Computed values

At the r2SCAN level, an In atom (with a share of the trapped electrons; neighbours O at 2.10, 2.14, 2.33 and 2.48 Å; nearest metal Zn at 2.66 Å; 2.98 Å from the defect) at interstitial H (charge -1; as a hydroxyl; nearest metals Zn at 2.5 Å, In at 2.6 Å, Zn at 2.6 Å, In at 3.0 Å and Zn at 3.0 Å) in amorphous InGaZnO4 of low density (4.75 g/cm³) (remark: not checked against measurements; a learned potential made the glass; it may ionize in a larger cell; metals trap two of the electrons, and in HSE06 such forms are almost never as stable as charge +1; without the cell's charged background, about 0.2 eV higher per unit of positive charge; with the core hole its sign may differ) shows a ΔEB(In 1s, initial state) with respect to the pristine-film In average of -0.21 eV and an initial-state contribution to the In 1s binding energy shift, referenced to the same atom with no defect present of -0.47 eV.

At the r²SCAN+rVV10 level, the reaction SiCl4(g) + H* → SiCl3* + HCl(g) (exchange with a surface group; the two bonds swap partners) at a surface Ge atom on Ge(110)-H surface (1.36 nm² cell) (remark: not checked against measurements) shows a ΔE_ads before reaction (negative if bound) of -0.29 eV and a reaction energy ΔE, separated reactants → separated products of 0.57 eV.